Calculated properties

We ran harmonic transition-state theory on r2SCAN+rVV10//rev-vdW-DF2 on the dissociation step *CH2C(C)CCHCHC → *CCHCHC + *CH2CC on the (0001) facet of Ru (remark: the same calculation in rev-vdW-DF2 missed its lab check on barriers) and found that its log10 of the forward rate coefficient in s⁻¹ at 200 °C is 5.3, its log10 of the forward rate coefficient in s⁻¹ at 300 °C is 6.8, its log10 of the forward rate coefficient in s⁻¹ at 400 °C is 7.8 and its log10 of the backward rate constant in site⁻¹ s⁻¹ at 300 °C and unit coverages is 2.1.
When AlHF2* dissociation to AlHF* + F* at the (110) surface of molybdenum is calculated with harmonic transition-state theory on rev-vdW-DF2 (remark: this method missed its lab check on barriers; a bond is so stretched that an adsorbate may be little more than its pieces), the log10 of the forward rate coefficient in s⁻¹ at 200 °C is 7.1, the log10 of the forward rate coefficient in s⁻¹ at 300 °C is 8.2 and the log10 of the forward rate coefficient in s⁻¹ at 400 °C is 8.9.
When dissociation of adsorbed Rh(CH2CHCHCH2) into Rh* and CH2CHCHCH2* on Rh(111) is calculated with harmonic transition-state theory on rev-vdW-DF2 (remark: this method missed its lab check on barriers; the saddle has no imaginary mode on a rigid slab), the log10 of the forward rate coefficient in s⁻¹ at 200 °C is 8.3, the log10 of the forward rate coefficient in s⁻¹ at 300 °C is 9.0, the log10 of the forward rate coefficient in s⁻¹ at 400 °C is 9.4 and the log10 of the backward rate constant in site⁻¹ s⁻¹ at 300 °C and unit coverages is 10.3.
We ran harmonic transition-state theory on optB88-vdW//rev-vdW-DF2 on O loss from CH3C(O)2CHC(CH3)O* to give acac* + O* on Ir(211) (acac: acetylacetonate) (remark: the same calculation in rev-vdW-DF2 missed its lab check on barriers) and found that its log10 of the forward rate coefficient in s⁻¹ at 200 °C is 10.6, its log10 of the forward rate coefficient in s⁻¹ at 300 °C is 11.1, its log10 of the forward rate coefficient in s⁻¹ at 400 °C is 11.5 and its log10 of the backward rate constant in site⁻¹ s⁻¹ at 300 °C and unit coverages is -0.8.